First-principles data

AlIn3NP3 [Cm] | GFN1-xTB (tight binding) (remark: without LO-TO splitting) | highest-frequency Γ mode without LO–TO splitting 525 cm^-1
CaPdAlSi2 [I-4m2], (100) plane strained biaxially by +2.4% | SevenNet-l3i5 (machine-learned potential) (remark: without LO-TO splitting) | highest-frequency Γ mode without LO–TO splitting 383 cm^-1
GaAl3As2PSb [Pm], +1% biaxial strain in the (001) plane | PET-OMAD-S (machine-learned potential) (remark: without LO-TO splitting) | highest-frequency Γ mode without LO–TO splitting 395 cm^-1
RbVBr6 [C2/m], constrained to the RbVCl6 lattice | DFT (r2SCAN) (remark: without LO-TO splitting) | highest-frequency Γ mode without LO–TO splitting 245 cm^-1
Si2S3 [R-3m] | r²SCAN+rVV10 (remark: without LO-TO splitting) | highest-frequency Γ mode without LO–TO splitting 498 cm^-1
ZrIr2Zn [P4/mmm] | hybrid DFT (HSE06) (remark: without LO-TO splitting) | highest-frequency Γ mode without LO–TO splitting 222 cm^-1
Nb2Pd [Fmmm] | PET-MAD-S 1.6 (machine-learned potential) (remark: without LO-TO splitting) | highest-frequency Γ mode without LO–TO splitting 219 cm^-1
V2Pd5Rh [I4/mmm] | SevenNet-l3i5 (machine-learned potential) (remark: without LO-TO splitting) | highest-frequency Γ mode without LO–TO splitting 251 cm^-1
Au2Cd3 [R-3m] | PET-MAD-S 1.6 (machine-learned potential) (remark: doubtful: it relaxed to a cell whose proportions differ from the given one's by over 8%; without LO-TO splitting) | highest-frequency Γ mode without LO–TO splitting 155 cm^-1
LaZn4Si3 [P4/mmm] | DFT (PBEsol) (remark: without LO-TO splitting) | highest-frequency Γ mode without LO–TO splitting 444 cm^-1
La3AsS2 [Immm] | HSEsol (remark: without LO-TO splitting) | highest-frequency Γ mode without LO–TO splitting 252 cm^-1
Ba2CuNiO4 [C2/m], -3% equibiaxial strain in (001), other strain components zero | DFT (PBEsol) (remark: without LO-TO splitting) | highest-frequency Γ mode without LO–TO splitting 585 cm^-1
Cd3ZnSe4 [P-4m2] | Stillinger-Weber (force field) (remark: without LO-TO splitting) | highest-frequency Γ mode without LO–TO splitting 306 cm^-1
CuScSe2 [I-42d] | SG4 (remark: without LO-TO splitting) | highest-frequency Γ mode without LO–TO splitting 282 cm^-1
Ga5PBi3Sb [R3m] | PET-OMAD-S (machine-learned potential) (remark: without LO-TO splitting) | highest-frequency Γ mode without LO–TO splitting 322 cm^-1
Sn2GaO [R3m] | DFT (PBEsol) (remark: without LO-TO splitting) | highest-frequency Γ mode without LO–TO splitting 361 cm^-1
SrMgZn2Ge2 [P-3m1], -0.8% biaxial strain in the (0001) plane | DFT (r2SCAN) (remark: without LO-TO splitting) | highest-frequency Γ mode without LO–TO splitting 235 cm^-1
LaNi2Ga [R-3m] | DFT (PBEsol) (remark: without LO-TO splitting) | highest-frequency Γ mode without LO–TO splitting 250 cm^-1
Cu2Ga2STe3 [C2], shear strain of +1.8% between the [100] and [010] directions | PET-OMat-S+D3(BJ) (machine-learned potential) (remark: without LO-TO splitting) | highest-frequency Γ mode without LO–TO splitting 304 cm^-1
WAlO4 [C2/m], (001) plane strained biaxially by -1% | hybrid DFT (HSE06) (remark: without LO-TO splitting) | highest-frequency Γ mode without LO–TO splitting 918 cm^-1
BClBrI [P21/m], at 2 GPa | DFT (LDA) (remark: without LO-TO splitting) | highest-frequency Γ mode without LO–TO splitting 887 cm^-1
Rb2Cs2ThO4 [C2/m] | SevenNet-l3i5 (machine-learned potential) (remark: without LO-TO splitting) | highest-frequency Γ mode without LO–TO splitting 452 cm^-1
Ba2CrSbO6 [Fm-3m] | PBE0 (remark: without LO-TO splitting) | highest-frequency Γ mode without LO–TO splitting 766 cm^-1
Co3AlNi2 [P3m1] | DFT (r2SCAN) (remark: without LO-TO splitting) | highest-frequency Γ mode without LO–TO splitting 362 cm^-1
YGaF6 [Fm-3m] | DFT (r2SCAN) (remark: without LO-TO splitting) | highest-frequency Γ mode without LO–TO splitting 654 cm^-1
TiSiC2 [P-4m2], P = 10 GPa | DFT (PBEsol) (remark: without LO-TO splitting) | highest-frequency Γ mode without LO–TO splitting 802 cm^-1
Ge3Si5 [R3m], uniaxial [0001] strain of +1.6% | GFN1-xTB (tight binding) (remark: without LO-TO splitting) | highest-frequency Γ mode without LO–TO splitting 438 cm^-1
RuPdGaAl [F-43m] | MACE-MPA-0 (machine-learned potential) (remark: without LO-TO splitting) | highest-frequency Γ mode without LO–TO splitting 254 cm^-1
HfRuRhGa [F-43m], (001) plane strained biaxially by +3% | hybrid DFT (HSE06) (remark: without LO-TO splitting) | highest-frequency Γ mode without LO–TO splitting 226 cm^-1
Li2CaOS [P4/mmm] | DFT (PBEsol) (remark: without LO-TO splitting) | highest-frequency Γ mode without LO–TO splitting 502 cm^-1
Mg6ZrO8 [Fm-3m] | PBEsol+U+D3(BJ)-ATM (remark: without LO-TO splitting) | highest-frequency Γ mode without LO–TO splitting 674 cm^-1
SnSi5C6 [C222] | DFT (PBEsol) (remark: without LO-TO splitting) | highest-frequency Γ mode without LO–TO splitting 836 cm^-1